First-principles data

Formula, Case, Functional, Remark, "Sample-to-sample σ of the lowest-site formation energy plus long-range migration barrier, q = +1 [eV]"
interstitial H in amorphous In-Ga-Zn-O with an In:Ga:Zn atomic ratio of 5:1:6, "E_F = E_CBM, μ = ½E(H2)", DD-PBE0, "a learned potential made the glass; the activation energy is too high, to judge by measurements", 0.09
interstitial hydrogen in amorphous Ga2O3, "E_F = E_CBM, μ = ½E(H2)", HSE, "a learned potential made the glass; the activation energy is too high, to judge by measurements", 0.13